Simulation summary

Ga2 Nb2 Ti1 in No. 127, tantalum substituting for titanium (Ta(Ti)), 1 of 6 replaced | r²SCAN | density of states within about 0.4 eV of the Fermi level: 0.665 states/eV per atom
As2 Pd1 Zr1 in No. 129 | optB88-vdW | density of states within about 0.2 eV of the Fermi level: 0.584 states/eV per atom
Hf2ZrS4Se2, sheet | N12-SX | ionization energy: 6.7 eV
Fe1 P1 Pd1 in No. 129 | SevenNet-l3i5 (machine-learned potential) | bulk modulus: 223 GPa